Simulation summary

near-interface O vacancy in SiO2/Si(001), d = 3.1 Å into a-SiO2 from interface 2, 2 Si nearest neighbors, EF − EV(Si) = 0, O2-molecule chemical potential by r2SCAN meta-GGA (remark: one site in one model; probably a metastable form; not checked against measurements) => defect formation energy E_f for q = +1 8.11 eV
gaseous FeCl2(CO)4⁺, doublet, cation of: tetracarbonyldichloroiron by ωB97X-D3(BJ) => Hirshfeld charge on Fe 0.15 e, charge on each chlorine atom by Hirshfeld partitioning -0.08 e, Hirshfeld fragment charge of each CO ligand 0.25 e, Hirshfeld Nα − Nβ for the Fe atom 0.86, spin population (Hirshfeld) of each chlorine atom 0.10, Hirshfeld spin per CO -0.01
polar orthorhombic HfO2 (space group 29) with cation-site Sm at 12.5% and compensating O vacancies on 3.12% of the O sublattice, stress-free, one SQS (Hf28Sm4O62), homogeneous switching, polar layers become spacers and spacers become polar by HSE06 on r²SCAN+rVV10 geometries (remark: not checked against measurements) => ΔEsw (switching barrier) 47.2 meV per formula unit
amorphous SiO2 with 4.1 OH/nm², band of the bend of OH bonded to Si (mixed with the rock of CH2 bonded to C and N; rock of CH3 bonded to C; the 2nd highest in wavenumber of 3 such; 2 modes per cell) at the reacting site after the step O-H* + Hf(NEtMe)4 → O-Hf(NEtMe)3* + HNEtMe, lateral cell size 1.5 nm² by r²SCAN+rVV10 (remark: such values missed their lab check in r2SCAN+rVV10; one small patch, and a learned potential made the glass; the product may have lower forms) => lowest harmonic normal-mode frequency within the band 1160 cm⁻¹, harmonic wave number of the uppermost mode in the band 1168 cm⁻¹
Ru in P63/mmc, randomly placed P atoms on Ru sites, 3.1 per 100 lattice sites, atoms at rest, averaged over directions by LDA + Kubo-Greenwood on PBEsol geometries (remark: not checked against measurements) => electrical resistivity in the T → 0 limit 25.3 uOhm cm, ρ_res/c (c = defect concentration) 8.1 μΩ cm per % of sites
gaseous SiMe(CF3), name: methyl(trifluoromethyl)silicon by r²SCAN-D4//ωB97X-D3(BJ) (remark: not checked against measurements) => IE_v 9.06 eV, first adiabatic ionization energy 8.57 eV, vertical electron affinity (VEA) 1.37 eV, vertical electron detachment energy of the anion 1.68 eV
gas-phase reaction [Al(NEtMe)3]2 → 2 Al(NEtMe)3 by a collision-limit estimate on ωB97M(2)//PBE0-D3(BJ) (remark: not checked against measurements) => upper bound on log10(k∞/s⁻¹) at 200 °C 0.1, upper bound on log10(k∞/s⁻¹) at 300 °C 3.9, upper bound on log10(k∞/s⁻¹) at 400 °C 6.6
Si-I, pair made of the vacancy and a substitutional Te dopant, total magnetization (μB): 2 for q = 0, 1 for q = -1 by HISS + one-dimensional multiphonon theory with HSE06 coupling (remark: the spin is unsure; such values missed their lab check badly, and real capture can be far faster) => direct non-radiative multiphonon capture cross-section for electrons at 300 K, defect initially in charge state 0 1.5e-15 cm²
amorphous InGaZnO4 (cooled at 3 K/ps), In atom (bonded to 6 O at 2.12 to 2.26 Å), defect-free, quenched sample 1 by LAK on r²SCAN geometries (remark: such values missed their lab check, which had only other elements; a learned potential made the glass) => ¹¹⁵In quadrupolar coupling constant C_Q -141 MHz
amorphous indium gallium zinc oxide with an atomic ratio of In:Ga:Zn = 2:1:2, O atom (neighbours Zn at 1.94 Å (which has 3 O), In at 2.13 Å (4 O), In at 2.16 Å (5 O), In at 2.37 Å (5 O); 2.38 Å from the defect) at an O vacancy holding one H (charge +1; as H on metal; the missing O was bonded to 3 In and 1 Zn; nearest metals Zn at 1.8 Å, In at 2.2 Å, In at 2.4 Å, In at 2.6 Å and In at 3.2 Å) by LAK ΔSCF on r²SCAN geometries (remark: not checked against measurements; a learned potential made the glass; without the cell's charged background, about 0.2 eV higher per unit of positive charge) => O 1s chemical shift in binding energy, referenced to the average of all O sites in the defect-free film 0.10 eV
cation-codoped polar orthorhombic HfO2 containing La (6.25% of cation sites) and Nb (6.25% of cation sites), (001) thin film under +2% biaxial strain, one quasirandom Hf28La2Nb2O64 supercell by DFT (PBEsol) (remark: not checked against measurements) => a-axis lattice parameter 5.357 Å, unit-cell dimension along the b axis 5.158 Å, lattice parameter c 5.020 Å
an O vacancy near the interface of monoclinic HfO2(001) on amorphous SiO2, 2.5 Å into the monoclinic HfO2 from interface 1, total charge 0, reaction: among the atoms of the O vacancy + H2, a step that breaks Hf-H and forms Hf-H and Hf-H by HSE06 hybrid DFT (remark: one path at one site in one model; a more direct path may be much lower; a doubtful saddle; no saddle lies above both ends; the path dips below its end; the products have a lower arrangement; not checked against measurements) => reverse energy barrier 0.95 eV
the gas-phase reaction HfCl4 + SiH(OSiH3)3 → Hf(Si(OSiH3)3)Cl3 + HCl, second reactant: a molecular model of a hydride; surface modeled: silica by ωB97M-V//ωB97X-D3(BJ) (remark: not checked against measurements; the new group bends back onto the metal, which a surface may not allow) => enthalpy of reaction at 298 K 219.2 kJ mol⁻¹, Gibbs free energy change for the reaction at 100 °C and 1 bar 224.4 kJ mol⁻¹, Gibbs free energy change for the reaction at 200 °C and 1 bar 226.6 kJ mol⁻¹, Gibbs free energy change for the reaction at 300 °C and 1 bar 228.7 kJ mol⁻¹, Gibbs free energy change for the reaction at 400 °C and 1 bar 230.8 kJ mol⁻¹
w-Al0.67Sc0.33N:Gd with Gd at 4.17% of cation sites, zero stress, one Al30Sc16Gd2N48 special quasirandom structure (SQS), single-domain by HSE06 hybrid DFT (remark: the same calculation in r2SCAN+rVV10 missed its lab check) => piezo coefficient d33 25.2 pm/V, piezo coefficient d31 -9.1 pm/V, piezo coefficient d15 -2.4 pm/V, effective d33,f of a film clamped by its substrate, along c 13.09 pm/V
bare Ir(111) surface, C atom (in CH3; bonded to 3 H, and to Ir of the surface) of the adsorbed product of the step SiMe3* → SiMe2* + Me* (earlier: SiMe3(NMe2) dissociates at its bond to NMe2), surface concentration Γ = 0.98 nm⁻² by r²SCAN ΔSCF on r²SCAN+rVV10 geometries (remark: not checked against measurements; the product may have lower forms) => C 1s core-level shift vs. C bound to 3 H and Si in gas-phase DMATMS after adding the work function of the adsorbate-free surface -1.31 eV, C 1s BE shift (initial-state only, adsorbate-free surface WF added, vs. C bound to 3 H and Si in TMSDMA gas) 1.71 eV, final-state component of the C 1s CLS vs C bonded to 3 H and Si in Me3SiNMe2(g), with the adsorbate-free surface work function Φ added -3.02 eV
SiH2F2 on Co/Si-terminated CoSi(100) by detailed balance with unit sticking on rev-vdW-DF2 (remark: this method missed its lab check on binding energies; some starts fell apart, so it may be short-lived) => log10 k_des (s⁻¹) at 200 °C 3.8, log10 k_des (s⁻¹) at 300 °C 6.0, log10 k_des (s⁻¹) at 400 °C 7.4
gas-phase electron–BH2F collision process yielding the BHF⁺ fragment ion, a neutral H atom and 2 free electrons by r²SCAN-D4//ωB97X-D3(BJ) (remark: not checked against measurements) => thermochemical threshold Eth(0 K) 12.39 eV
gaseous InH2(AsH3)⁻, singlet, anion of: (arsine)dihydridoindium by ωB97X-D3(BJ) => shortest centre–ligand In–H bond distance 1.886 Å, center-to-ligand d_max(In–H) 1.923 Å, R_In–As 2.993 Å, smallest ∠(As–In–H) 61 °, maximum As–In–H valence angle 81 °, angle H-In-H 91 °
bare GaAs(110) surface, reaction Te (adatom) + As (top layer) → Te (top layer) + As (adatom) (an adatom's exchange into the top layer), 1.35 nm² slab cell by HSE06-D3(BJ)//r²SCAN+rVV10 (remark: not checked against measurements; a spin crossing wasn't calculated; its electronic state is in doubt) => reaction barrier 0.98 eV, barrier for the reverse reaction 0.87 eV
O-vacancy defect in a sandwich of Mo(110), amorphous Al2O3 and Mo(110), site in the amorphous Al2O3 film with 3 Al bonds, 3.3 Å from the electrode's outermost plane at interface 2, 8.9×10¹³ cm⁻² by r2SCAN meta-GGA (remark: one site in one model; includes a wider rearrangement of the stack; another form of the defect shifts it differently; only its sign was checked against measurements) => electron Schottky barrier shift (positive if the effective work function rises) -0.60 eV
HF-induced Ge-Ge bond breaking in Ge(GeH3)(OH)2-GeH3 (a germanium cluster model) in water, extra explicit waters: 3, etchant: 1 M, mechanism: associative by ωB97M-V/SMD//B3LYP-D4 (remark: this method missed its lab check; in ωB97M-V/SMD it lies below a neighboring minimum, so is no barrier from that side) => Gibbs energy change at 25 °C on going from the separated reactants to transition state 1 (Ge-F formation accompanied by 2 H transfers) 55.0 kJ mol⁻¹
reaction SiCH3* + H* → CH4* + Si* on Si-terminated C49-TiSi2(021) (axes a < c < b) by RPBE//rev-vdW-DF2 (remark: not checked against measurements) => surface reaction energy ΔE, each adsorbate in its own cell 0.36 eV
the reaction Al(CH3)2Cl* → Al(CH3)2* + Cl* on Al-terminated θ-CuAl2(001) by harmonic transition-state theory on optB88-vdW//rev-vdW-DF2 (remark: the same calculation in rev-vdW-DF2 missed its lab check on barriers) => log10 of the rate constant of the forward reaction in s⁻¹ at 200 °C 8.0, log10 of the rate constant of the forward reaction in s⁻¹ at 300 °C 8.8, log10 of the rate constant of the forward reaction in s⁻¹ at 400 °C 9.3, log10 of the reverse rate constant in s⁻¹ at 300 °C, per site at unit coverages 12.4, reactive sticking coefficient at 300 °C (log10) 0.0
C_O in the TaN(001)/a-HfO2/TaN(001) stack, 2.1 angstrom from the electrode's outer atomic plane at interface no. 1, bonding partners 3 Hf and 1 Ta, 8.0×10¹³ per square centimetre by HSE06 hybrid DFT (remark: one site in one model; only its sign was checked against measurements) => electron Schottky barrier shift (positive if the effective work function rises) -0.17 eV
F on O's site in amorphous In-Ga oxide (In:Ga = 2:1), at an O site originally bonded to Ga at 1.90 Å, In at 2.03 Å, In at 2.18 Å, Fermi level at the conduction band minimum, against ½F2 and ½O2 by HSE06 hybrid DFT (remark: a learned potential made the glass; not checked against measurements; one site in one model) => E^f (q = +1) -1.40 eV
the gas-phase reaction WOF → WO + F by PBE0-D3(BJ) (remark: spin-orbit coupling is treated only roughly; a ground state's spin is unsure) => reaction enthalpy at 298 K 582.8 kJ mol⁻¹, ΔrS(298 K, 1 bar) 97 J/(mol K)
*SiFI3 → *SiFI2 + *I on NiSi2(111) (Si-terminated) by RPBE//rev-vdW-DF2 (remark: the saddle is mainly another motion than the bond's breaking; the reactant is unbound in this method, so this means little) => intrinsic activation energy of the surface step, from the adsorbed reactant 0.39 eV
gas-phase reaction Zn(NH2)(NMe2) → Zn(NMe2) + NH2 by PBE0-D3(BJ) (remark: not checked against measurements) => bond dissociation enthalpy (BDE) at 298 K 340.6 kJ mol⁻¹, entropy change of the reaction at 298 K and 1 bar 153 J/(mol K)
wurtzite-structure AlN containing 16.7 at.% magnesium and 16.7 at.% zirconium relative to total cations, (0001) film, -1% epitaxial strain, one Al32Mg8Zr8N48 SQS supercell, single-domain state by DFT (PBEsol) (remark: not checked against measurements) => elastic stiffness coefficient c11 (Voigt notation) 294 GPa, elastic stiffness coefficient c12 (Voigt notation) 142 GPa, elastic stiffness coefficient c13 (Voigt notation) 120 GPa, elastic stiffness coefficient c33 (Voigt notation) 234 GPa, elastic stiffness coefficient c44 (Voigt notation) 84 GPa
the aqueous oxidation of the Si-Si bond of SiH-Si across the dimer of a nine-atom cage cut from Si(100) and capped with H (a cluster model of silicon) by HO2⁻, 3 further explicit waters, etchant at 1 mol/L, multistep oxidation by PBE0-D3(BJ)/SMD//B3LYP-D4 (remark: this method missed its lab check; the change with temperature is unreliable) => log10 of the per-bond transition state theory rate in s⁻¹ at 80 °C in 1 M etchant 5.8
dissociative electron capture by gaseous RhO(OH)2 to form the RhO(OH)⁻ anion and neutral OH by B2GP-PLYP-D3(BJ)//ωB97X-D3(BJ) (remark: not checked against measurements) => thermochemical threshold Eth(0 K) 0.90 eV
amorphous Al2O3 with 7.2 OH/nm², band of the bend of OH bonded to two Al (the 3rd highest in wavenumber of 6 such; one mode per cell), lateral cell size 1.1 nm² by DFT (PBEsol) (remark: not checked against measurements; one small patch, and a learned potential made the glass; rough, from few k-points) => in-plane infrared intensity Ix + Iy per cell 680 km/mol